Computed values

RhCu$_{3}$K$_{2}$F$_{12}$ [C2] by HSE06 -> calculated minimum direct band gap 1.63 eV
Ta3Mo [Immm] by r2SCAN -> Fermi-level DOS projected onto Ta 5d orbitals (per eV per Ta atom) 0.80, Fermi-level DOS projected onto Mo 4d orbitals (per eV per Mo atom) 0.59
CrO$_{5}$P [P-1] by r2SCAN+U+rVV10 shifted to the HSE06 gap -> RI at 589 nm (vibration direction 29° from b) 2.87, refractive index (589 nm, 24° from c) 2.29, principal refractive index at 589 nm (28° from a) 3.16
C14H15AlBCl4NO2 [P-1] by r2SCAN+rVV10 shifted to the HSE06 gap -> RI at 589 nm (vibration direction 34° from b) 1.57, principal refractive index at 589 nm (27° from a) 1.80, refractive index (589 nm, 34° from c) 1.91
Zr$_{2}$AgNa$_{3}$Se$_{6}$ [C2/m] by r2SCAN -> effective mass of holes at 9° to the a-axis 0.46 m0, hole effective mass along [010] 0.57 m0, m$_{h}$* (9° from c*) 1.5 m0
IrSc$_{3}$B$_{7}$ [Cmcm] by r2SCAN -> absorptive part of the interband relative permittivity at 0.5 eV 40, absorptive part of the interband relative permittivity at 0.75 eV 32, absorptive part of the interband relative permittivity at 1 eV 27, absorptive part of the interband relative permittivity at 1.25 eV 19, absorptive part of the interband relative permittivity at 1.5 eV 13, absorptive part of the interband relative permittivity at 2 eV 14
Pt$_{3}$BaGeP [Cmcm] by r2SCAN -> occupation n_4p per Ge atom 3.1, occupied Ge 4p band centre relative to E$_{F}$ -3.58 eV, occupation n_3p per P atom 3.6, occupied P 3p band centre relative to E$_{F}$ -5.62 eV
Sr2GaSi2 [C2/m] by r2SCAN -> ε$_{1}$ at 633 nm 8.3, optical dielectric constant (imaginary part, 633 nm) 11
RhHo [Pm-3m] by r2SCAN -> Fermi-level DOS projected onto Ho 5d orbitals (per eV per Ho atom) 0.29, Fermi-level DOS projected onto Rh 4d orbitals (per eV per Rh atom) 0.40
Cs2PaCl6 [Fm-3m] by HSE06 -> calculated minimum direct band gap 3.41 eV
MoPt2Si3 [Pmc21] by r2SCAN -> unscreened Drude ħω_p 3.61 eV, lowest principal unscreened plasma frequency 2.54 eV, lowest plasmon frequency 21.08 eV, solar absorptance of an opaque sample 55 %, luminous transmittance of a 10 nm thick film 27 %, spectral extent of optical hyperbolicity 0.09 eV
Mg$_{2}$BaCl$_{6}$ [P-31m] by r2SCAN+rVV10 -> energy separation ΔE to the next valence band 0.00 eV
BiSn$_{2}$Zn [R3m] by r2SCAN+rVV10 -> formation energy 0.14 eV atom⁻¹
CaNi3Al2 [P6/mmm] by r2SCAN -> absorptive part of the interband relative permittivity at 3 eV 5.0, absorptive part of the interband relative permittivity at 5 eV 4.6
NiSrGe$_{2}$ [Cmcm] by r2SCAN -> atomic volume 19.7 Å³/atom
C$_{18}$H$_{10}$Cd$_{2}$N$_{4}$O$_{12}$ [C2/m] by r2SCAN+rVV10 -> electron band mass 10.00 m0
C$_{3}$H$_{5}$N$_{3}$O$_{4}$S [P-1] by r2SCAN+rVV10 -> energy above hull (E$_{hull}$) 290 meV atom⁻¹, cohesion energy 4.43 eV atom⁻¹, D$_{calc}$ 1.89 g/cm^3
Ag$_{4}$IrY$_{5}$ [P4/mmm] by r2SCAN -> Bader volume averaged over Y sites 16.4 Å3, Bader volume averaged over Ir sites 29.7 Å3, Bader volume averaged over Ag sites 29.6 Å3
Pb5Cu2(CO3)(SO4)3(OH)6 [Pmn21] by r2SCAN+rVV10 shifted to the HSE06 gap -> long-wavelength refractive index 1.80, electronic contribution to the dielectric constant 3.23, refractive index n (λ = 589 nm) 1.82, static electronic birefringence 0.035, Δn at 589 nm 0.035, constringence 48; vs observed: refractive index = 1.866 (caledonite, at 589 nm, single value)
NiY$_{6}$Sb$_{2}$ [P-62m] by r2SCAN+rVV10 -> occupation n_5p per Sb atom 3.8, occupied Sb 5p band centre relative to E$_{F}$ -3.19 eV
Cu$_{6}$Hf$_{2}$Y [P6/mmm] by r2SCAN -> unscreened Drude ħω_p 4.58 eV, lowest principal unscreened plasma frequency 4.41 eV, lowest plasmon frequency 13.75 eV, −ε$_{1}$/ε$_{2}$ at 633 nm 0.73, solar absorptance of an opaque sample 33 %, luminous transmittance of a 10 nm thick film 30 %
BaGeP [Pmma] by r2SCAN+rVV10 -> absorptive part of the interband relative permittivity at 3 eV 6.0, absorptive part of the interband relative permittivity at 5 eV 8.1
AlGa$_{4}$CuTe$_{8}$ [P-42m] by r2SCAN+rVV10 -> energy above hull (E$_{hull}$) 8 meV atom⁻¹, cohesion energy 3.25 eV atom⁻¹, D$_{calc}$ 5.54 g/cm^3, spin-orbit-corrected formation energy per atom -0.378 eV atom⁻¹
Sc3Ni2Ge4 [C2/m] by r2SCAN -> volume-normalized absorption cross section of a small nanosphere in water (400–700 nm) 13 μm²/μm³, volume-normalized absorption cross section of a small nanosphere in water (700–1350 nm) 5.6 μm²/μm³